First-principles data

We ran DFT (PBEsol) on ZnCdTaN3 [#8] (1/1 superlattice) and found that its cell volume per atom is 13.8 Å³/atom. We ran HSE06 hybrid DFT on CrIr3 [#221] and found that its mean density of states in a window of roughly ±0.4 eV centred on EF is 0.497 states/eV per atom, its spin polarization around the Fermi energy is 33.86 % and its largest local magnetic moment (spin contribution) is 2.914 μB. When AcHClI [#160] is calculated with PET-MAD-S 1.6+D3(BJ) (machine-learned potential), the cell volume per atom is 27.1 Å³/atom. When Ir4CoPtNi2 [#115] (1/1 superlattice) is calculated with HSE06 hybrid DFT, the formation energy is 0.18 eV atom⁻¹. We ran MGGAC on MgHgCd2Se4 [P2221] (2 + 2 superlattice) and found that its theoretical band-gap energy is 1.72 eV. We ran r2SCAN+rVV10 on a sheet of BSe (2L, θ = 180°, Se-over-hollow registry) and found that its E_vac − E_VBM is 5.66 eV. We ran r2SCAN meta-GGA on V3Mo3Si2 [R-3] (2 + 2 superlattice) and found that its crystal density is 7.563 g/cc, its average nearest-neighbor distance is 2.427 Å, its lattice parameter along the a axis is 6.760 Å, its length of lattice vector c is 16.54 Å, its average bond length from Mo to its 14 closest atoms is 2.789 Å and its average bond length from V to its 14 closest atoms is 2.764 Å. When Ca2Ga4SnGe [#65] is calculated with PET-OMAD-S (machine-learned potential), the bulk modulus B is 51 GPa. When Bi2VSbO8 [#82] (1/1 superlattice) is calculated with SevenNet-l3i5 (machine-learned potential), the bulk modulus B is 119 GPa. When Ti3Sn [#221] is calculated with HSE06 hybrid DFT, the mean density of states in a window of roughly ±0.4 eV centred on EF is 0.862 states/eV per atom. When Sc2MnFeCoAl [#10] (2/2 superlattice) is calculated with DFT (PBEsol), the mean density of states in a window of roughly ±0.4 eV centred on EF is 0.955 states/eV per atom, the spin polarization around the Fermi energy is -6.79 % and the largest local magnetic moment (spin contribution) is 1.611 μB. We ran MACE-MPA-0 (machine-learned potential) on HfZrNi4Si4 [#67] (2/2 superlattice) and found that its bulk modulus B is 160 GPa. We ran DFT (PBEsol) on Sc2HfTiRu2Co2 [#99] (1/1 superlattice) and found that its formation energy is -0.53 eV atom⁻¹. When Mo2RhNi [Pmmn] is calculated with r2SCAN meta-GGA, the formation energy is -0.09 eV atom⁻¹. When Mn4Fe2AlGa [Pmmm] (1 + 1 superlattice) is calculated with HSE06 hybrid DFT, the mean density of states in a window of roughly ±0.4 eV centred on EF is 0.415 states/eV per atom, the spin polarization around the Fermi energy is -36.16 % and the largest local magnetic moment (spin contribution) is 3.471 μB. When ZrSnPt2S2Se6 [Pm] (1 + 1 superlattice) is calculated with optB88-vdW, the directionally averaged hole effective mass (harmonic mean) is 0.565 m0. We ran SevenNet-l3i5 (machine-learned potential) on NbMoNi6 [P-6m2] (1 + 1 superlattice) and found that its bulk modulus B is 221 GPa. When Hf4Co2NiPt [#6] (1/1 superlattice) is calculated with r2SCAN meta-GGA, the crystal density is 13.74 g/cc, the average nearest-neighbor distance is 2.634 Å, the lattice parameter along the a axis is 5.188 Å, the unit-cell parameter b is 4.118 Å, the length of lattice vector c is 6.481 Å and the angle β between the conventional lattice vectors a and c is 108.7 deg. When FeRuN4 [#10] (1/1 superlattice) is calculated with RPA@r2SCAN, the formation energy is 0.42 eV atom⁻¹. We ran HSE06 hybrid DFT on B4SbAsP2 [Pm] (2 + 2 superlattice) and found that its theoretical band-gap energy is 0.94 eV. We ran PET-OMat-S (machine-learned potential) on WRh2Cu [#139] and found that its bulk modulus B is 249 GPa. We ran r2SCAN meta-GGA on Pb3SnO [#221] and found that its cell volume per atom is 25.7 Å³/atom. We ran WC on ScGaGeTe [P2/m] (1 + 1 superlattice) and found that its mean density of states in a window of roughly ±0.4 eV centred on EF is 0.439 states/eV per atom. We ran r2SCAN-L on MnGaB [C2/m] and found that its mean density of states in a window of roughly ±0.4 eV centred on EF is 0.388 states/eV per atom. We ran r2SCAN meta-GGA on CoPdSi2 [#31] (2/2 superlattice) and found that its cell volume per atom is 13.1 Å³/atom. We ran TM on La2NiCuAs2 [P-6m2] and found that its mean density of states in a window of roughly ±0.4 eV centred on EF is 0.648 states/eV per atom. We ran r2SCAN+D3(BJ)-ATM on Pd4Ag2AlGa [#47] (1/1 superlattice) and found that its mean density of states in a window of roughly ±0.4 eV centred on EF is 0.278 states/eV per atom. We ran DFT (PBEsol) on SrCaPd4Al2 [Pmm2] (1 + 1 superlattice) and found that its mean density of states in a window of roughly ±0.4 eV centred on EF is 0.381 states/eV per atom. We ran HSE06 hybrid DFT on AgAuIn4 [P-3m1] (4 + 4 superlattice) (remark: doubtful: differences from other cells or methods may come from unequal k-meshes, smearings or other settings) and found that its mean density of states in a window of roughly ±0.4 eV centred on EF is 0.301 states/eV per atom. We ran DFT-LDA on Pb2CdS3 [#71] (remark: doubtful: it includes the strain energy of another functional's geometry) and found that its formation energy is -0.67 eV atom⁻¹. We ran PET-MAD-S 1.6 (machine-learned potential) on Y2SnGe [#38] (1/1 superlattice) and found that its bulk modulus B is 66 GPa. We ran DFT (PBEsol) on HfPb2 [#63] and found that its mean density of states in a window of roughly ±0.4 eV centred on EF is 0.467 states/eV per atom.